Calculated properties

We ran r2SCAN on orthorhombic Co3Pt5(221) (No. 65) (terminated by Co3Pt5 over Co3Pt5) and found that its mean in-plane tensile surface stress is 3.0 N/m.
We ran r2SCAN on orthorhombic Ca3Ir3Zn(010) (No. 63) (terminated by 2 Ca over Ir) and found that its mean in-plane tensile surface stress is 1.1 N/m.
We ran r2SCAN on the (10-12) surface of TmCuGe (P63/mmc) (ending in CuGe over 2 Tm) and found that its mean in-plane tensile surface stress is 1.4 N/m.
When the (001) surface of Na2CrO4·4H2O (P21/c) (ending in H over half a plane of Na and O) is calculated with r2SCAN, the mean in-plane tensile surface stress is 0.2 N/m.
When cubic V6MnGa(111) (No. 200) (terminated by a half-occupied layer of Ga over 3 V) is calculated with r2SCAN, the mean in-plane tensile surface stress is 1.6 N/m.
When tetragonal CaRu2Ge2(103) (No. 139) (terminated by Ru over Ge) is calculated with r2SCAN, the mean in-plane tensile surface stress is 1.2 N/m.
We ran r2SCAN on orthorhombic YNiGe(101) (No. 62) (terminated by Y2NiGe over NiGe) and found that its mean in-plane tensile surface stress is 1.2 N/m.
When orthorhombic TmPdAl(001) (No. 62) (terminated by Tm over Pd) is calculated with r2SCAN, the mean in-plane tensile surface stress is 2.0 N/m.
When monoclinic Ca3HfZr2N6(11-2) (No. 12) (terminated by 3 N over Ca3HfZr2) is calculated with r2SCAN, the mean in-plane tensile surface stress is 2.3 N/m.
We ran r2SCAN on the (11-20) surface of Fe7Al2 (P-3m1) (ending in Fe7Al2 over Fe7Al2) and found that its mean in-plane tensile surface stress is 1.3 N/m.
We ran r2SCAN+U on triclinic CaVO3(110) (No. 2) (terminated by O over O and Ca) and found that its mean in-plane tensile surface stress is 1.5 N/m.
We ran r2SCAN on tetragonal TaRu(100) (No. 123) (terminated by a half-occupied layer of Ru over Ta) and found that its mean in-plane tensile surface stress is 4.7 N/m.
When monoclinic Fe3Pd4(001) (No. 12) (terminated by Pd over Pd and Fe) is calculated with r2SCAN, the mean in-plane tensile surface stress is 1.5 N/m.
When the (100) surface of TeSe2 (C2) (ending in Se over Te) is calculated with r2SCAN+rVV10, the mean in-plane tensile surface stress is 0.4 N/m.
We ran r2SCAN+rVV10 on monoclinic BaCaGeS4(10-1) (No. 11) (terminated by Ca over 3 S) and found that its mean in-plane tensile surface stress is 0.2 N/m.
When tetragonal bismuth copper oxyselenide(100) (No. 129) (terminated by BiCuOSe over BiCuOSe) is calculated with r2SCAN, the mean in-plane tensile surface stress is -0.1 N/m.
When triclinic Ta6S(010) (No. 2) (terminated by Ta over Ta and S) is calculated with r2SCAN, the mean in-plane tensile surface stress is 2.0 N/m.
We ran r2SCAN on mu-Nb7Co6(01-12) (terminated by NbCo2 over Nb) and found that its mean in-plane tensile surface stress is 1.7 N/m.
When cubic VCo3(111) (No. 221) (terminated by VCo3 over VCo3) is calculated with r2SCAN, the mean in-plane tensile surface stress is 1.0 N/m.
When the (210) surface of NbCoSi (Pnma) (ending in Si over Nb) is calculated with r2SCAN, the mean in-plane tensile surface stress is 2.8 N/m.
We ran r2SCAN on the (0001) surface of GdTi6Sn4 (R-3m) (ending in Sn over 3 Ti) and found that its mean in-plane tensile surface stress is 2.2 N/m.
When tetragonal Sc4Bi2O(001) (No. 139) (terminated by Sc over Bi) is calculated with r2SCAN, the mean in-plane tensile surface stress is 0.5 N/m.
When double perovskite LiBa2OsO6(110) (terminated by 2 O over LiBa2OsO2) is calculated with r2SCAN, the mean in-plane tensile surface stress is 0.3 N/m.
We ran r2SCAN on orthorhombic CoNi2(001) (No. 71) (terminated by Ni over Co) and found that its mean in-plane tensile surface stress is 2.0 N/m.
When tetragonal ErPt2Si2(112) (No. 129) (terminated by PtSi over Er2Pt2Si2) is calculated with r2SCAN, the mean in-plane tensile surface stress is 2.3 N/m.
We ran r2SCAN on orthorhombic ordered Ta0.2Nb0.8C(105) (No. 71) (terminated by TaNb4C5 over TaNb4C5) and found that its mean in-plane tensile surface stress is 4.2 N/m.
When rhombohedral La2Ni3Ru(01-12) (No. 166) (terminated by a half-occupied layer of Ni over La) is calculated with r2SCAN, the mean in-plane tensile surface stress is 2.8 N/m.
When the (100) surface of Mn2Co21B6 (Fm-3m) (ending in half a plane of Mn over B) is calculated with r2SCAN, the mean in-plane tensile surface stress is 1.5 N/m.
When tetragonal PdPb2(101) (No. 140) (terminated by Pb over Pd) is calculated with r2SCAN, the mean in-plane tensile surface stress is 1.4 N/m.
We ran r2SCAN on PuNi3-type YIr3(01-12) (terminated by 3 Ir over Y) and found that its mean in-plane tensile surface stress is 3.1 N/m.
We ran r2SCAN on the (10-11) surface of δ-AuSn (P63/mmc) (ending in half a plane of Au over Sn) and found that its mean in-plane tensile surface stress is 0.6 N/m.
When monoclinic antimony pentafluoride(510) (No. 15) (terminated by F (out of 5 F) over 2 F (out of 5 F), 3 F (out of 5 F), 2 Sb, 4 F (out of 5 F) and 5 F) is calculated with r2SCAN+rVV10, the mean in-plane tensile surface stress is -0.1 N/m.